Calculated properties

Within rev-vdW-DF2, the band of the Si-O stretch of OH bonded to Hf and Si (one mode per cell) at the reacting site after the step O-HfI3* + NH3 → O-HfI2(NH2)* + HI (earlier: HfI4 binds at O-H and loses I as HI) on α-cristobalite SiO2(101) surface with 4.9 single silanol groups per nm² (simulation cell of 1.6 nm²) (remark: the product may have lower forms) is found to have a mean bond distance of the stretching bonds of 1.686 Å. Within r²SCAN on r²SCAN+rVV10 geometries, a Co atom (in C12H10Co2O6; bonded to 6 C and Co) of reacted dicobalt hexacarbonyl tert-butylacetylene (rearranged) on HfO2(-111) (monoclinic, clean surface) (0.76 nm⁻² coverage) (remark: other products may be lower) is found to have a ground-state Bader charge of Co of 0.57 e.